Ti3Zn2Al in P2/m / PET-OMat-S (machine-learned potential) / ω_max(Γ) of the simulation cell 335.4 cm-1
KRhTeSe in R3m / HSE / ω_max(Γ) of the simulation cell 229.4 cm-1 / alloy formation enthalpy from the R-3m parent compounds KRhSe2 and KRhTe2 6.692 meV per atom
RaSrO2 in R-3m / GGA-PBEsol / ω_max(Γ) of the simulation cell 395.2 cm-1
K3RbSeTe in R3m / r²SCAN / ω_max(Γ) of the simulation cell 125.5 cm-1 / alloy formation enthalpy from the R-3m parent compounds Rb4SeTe and K4SeTe 0.646 meV per atom